Crystal  Space group  Method  Remark  Result
Ni2PtIrO8  Cmmm  r2SCAN  -  highest magnetic moment on any atom 1.46 μ_B; magnetization 0.00 T; abs(P(E_F)) 0.00 %; energy advantage of parallel spin alignment over the best alternative arrangement -6.9 meV per magnetic atom
Ta4Co3Au2  I4/mmm  r2SCAN  the magnetic order is undecided  highest magnetic moment on any atom 1.68 μ_B; magnetization 0.43 T; abs(P(E_F)) 8 %; energy advantage of parallel spin alignment over the best alternative arrangement 1 meV per magnetic atom
Sc3O  P-3m1  r2SCAN  the magnetic order is undecided  highest magnetic moment on any atom 0.46 μ_B; magnetization 0.27 T; abs(P(E_F)) 11 %; energy advantage of parallel spin alignment over the best alternative arrangement 0.0 meV per magnetic atom
CaCu5RuV6O23  P21  r2SCAN+U+rVV10  -  highest magnetic moment on any atom 1.91 μ_B; magnetization 0.00 T; energy advantage of parallel spin alignment over the best alternative arrangement -3 meV per magnetic atom
Cs2La2GeTe2  R-3m  vdW-DF-cx  -  highest magnetic moment on any atom 0.01 μ_B; magnetization 0.01 T; abs(P(E_F)) 18 %
KMo2(PO4)3  Pbcn  r2SCAN+U  the magnetic order is undecided  highest magnetic moment on any atom 1.09 μ_B; magnetization 0.00 T; energy advantage of parallel spin alignment over the best alternative arrangement 0.0 meV per magnetic atom
Cr(HF2)3  R-3  r2SCAN+U+rVV10  the magnetic order is undecided  highest magnetic moment on any atom 2.42 μ_B; magnetization 0.33 T; energy advantage of parallel spin alignment over the best alternative arrangement 0.0 meV per magnetic atom
NdCo2Al  R-3m  r2SCAN  4f moments left out  highest magnetic moment on any atom 1.63 μ_B; magnetization 0.00 T; abs(P(E_F)) 0.00 %; energy advantage of parallel spin alignment over the best alternative arrangement -25 meV per magnetic atom
GdAl  Pbcm  r2SCAN  the magnetic order is undecided  highest magnetic moment on any atom 7.34 μ_B; magnetization 1.85 T; abs(P(E_F)) 32 %; energy advantage of parallel spin alignment over the best alternative arrangement 3 meV per magnetic atom
LiCa2Ni2  R-3m  r2SCAN  the magnetic order is undecided  highest magnetic moment on any atom 0.20 μ_B; magnetization 0.04 T; abs(P(E_F)) 43 %; energy advantage of parallel spin alignment over the best alternative arrangement 1.2 meV per magnetic atom
Sc2Zr3ZnSb3  P63/mcm  r2SCAN+rVV10  -  highest magnetic moment on any atom 0.30 μ_B; magnetization 0.00 T; abs(P(E_F)) 0.00 %; energy advantage of parallel spin alignment over the best alternative arrangement -15 meV per magnetic atom
Gd2Cr3O12  Pba2  r2SCAN  the magnetic order is undecided  highest magnetic moment on any atom 6.85 μ_B; magnetization 0.00 T; energy advantage of parallel spin alignment over the best alternative arrangement 0.0 meV per magnetic atom
MnTiN2  P4/mmm  r2SCAN  -  highest magnetic moment on any atom 3.47 μ_B; magnetization 0.00 T; abs(P(E_F)) 0.00 %; energy advantage of parallel spin alignment over the best alternative arrangement -98 meV per magnetic atom
Cs4AsO3  R-3m  r2SCAN+rVV10  the magnetic order is undecided  highest magnetic moment on any atom 0.01 μ_B; magnetization 0.02 T; abs(P(E_F)) 64 %
MgV2O5  Cmcm  r2SCAN+U  -  highest magnetic moment on any atom 0.70 μ_B; magnetization 0.00 T; energy advantage of parallel spin alignment over the best alternative arrangement -3 meV per magnetic atom
Mo3(P2O7)2  P1  r2SCAN+U  -  highest magnetic moment on any atom 2.48 μ_B; magnetization 0.00 T; energy advantage of parallel spin alignment over the best alternative arrangement -2 meV per magnetic atom
MnHf3Se7  C2/m  r2SCAN+rVV10  -  highest magnetic moment on any atom 4.30 μ_B; magnetization 0.00 T; energy advantage of parallel spin alignment over the best alternative arrangement -126 meV per magnetic atom
Pb4Sn11MoTe16  I4/mmm  r2SCAN+rVV10  the magnetic order is undecided  highest magnetic moment on any atom 2.85 μ_B; magnetization 0.04 T; abs(P(E_F)) 89 %
Ni3Ta7O20  C2/m  r2SCAN  the magnetic order is undecided  highest magnetic moment on any atom 1.64 μ_B; magnetization 0.00 T; energy advantage of parallel spin alignment over the best alternative arrangement -1 meV per magnetic atom
MnAlTi5TaO16  Cmm2  r2SCAN+U  -  highest magnetic moment on any atom 2.59 μ_B; magnetization 0.00 T; energy advantage of parallel spin alignment over the best alternative arrangement -3 meV per magnetic atom
EuMg11Si12O36  Pmm2  r2SCAN  the magnetic order is undecided  highest magnetic moment on any atom 6.58 μ_B; magnetization 0.16 T; energy advantage of parallel spin alignment over the best alternative arrangement 0.0 meV per magnetic atom
RbScI3  P63/mmc  r2SCAN+rVV10  -  highest magnetic moment on any atom 0.41 μ_B; magnetization 0.00 T; energy advantage of parallel spin alignment over the best alternative arrangement -17 meV per magnetic atom
GaVI3  Cmcm  r2SCAN+rVV10  the magnetic order is undecided  highest magnetic moment on any atom 2.66 μ_B; magnetization 0.22 T; energy advantage of parallel spin alignment over the best alternative arrangement 1 meV per magnetic atom
CsNb6W3Si18N36  P-6m2  r2SCAN  the magnetic order is undecided  highest magnetic moment on any atom 0.21 μ_B; magnetization 0.01 T; abs(P(E_F)) 64 %